{"compound": "ZnTe0.6875Se0.3125/Hg0.375Zn0.25Cd0.375S0.75Te0.25, (001) orientation, at the in-plane lattice constant of ZnTe0.6875Se0.3125", "method": "HSE06 + SOC", "conduction band offset E_c(second layer) − E_c(first layer) [eV]": -1.259, "valence band offset E_v(first layer) − E_v(second layer) [eV]": 0.427, "calculated E_g(first layer) [eV]": 1.870, "calculated E_g(second layer) [eV]": 1.038}
{"compound": "β-AlGaO₃/β-Ga₁.₇₅In₀.₂₅O₃, (010) orientation, at the in-plane lattice constant of β-Ga₂O₃", "method": "a dielectric-dependent hybrid + SOC", "conduction band offset E_c(second layer) − E_c(first layer) [eV]": -1.287, "calculated E_g(first layer) [eV]": 6.116, "calculated E_g(second layer) [eV]": 4.846}
{"compound": "In₀.₅₆₂₅Al₀.₄₃₇₅As₀.₃₇₅P₀.₆₂₅/In₀.₃₇₅Al₀.₆₂₅As₀.₂₅P₀.₇₅, (001) orientation, at the in-plane lattice constant of GaAs", "method": "HSE06 + SOC", "conduction band offset E_c(second layer) − E_c(first layer) [eV]": -0.101, "valence band offset E_v(first layer) − E_v(second layer) [eV]": 0.235, "calculated E_g(first layer) [eV]": 1.946, "calculated E_g(second layer) [eV]": 2.080}
{"compound": "Hg₀.₁₂₅Zn₀.₈₁₂₅Mg₀.₀₆₂₅Se/Zn₀.₆₂₅Cd₀.₃₇₅S₀.₅Se₀.₅, (001) orientation, at the in-plane lattice constant of GaAs", "method": "HSE06 + SOC", "conduction band offset E_c(second layer) − E_c(first layer) [eV]": 0.010, "valence band offset E_v(first layer) − E_v(second layer) [eV]": 0.323, "calculated E_g(first layer) [eV]": 1.880, "calculated E_g(second layer) [eV]": 2.213}